{"formula": "monoclinic intermetallic In₇Sn₃", "sg": "#12", "xc": "HSEsol", "computed band gap E_g [eV]": 0.00}
{"formula": "rhombohedral Y₆MoO₁₂ (yttrium molybdenum oxide)", "sg": "#148", "case": "sheared by +3% between the [11-20] and [1-100] axes", "xc": "GGA-PBEsol", "computed band gap E_g [eV]": 2.30}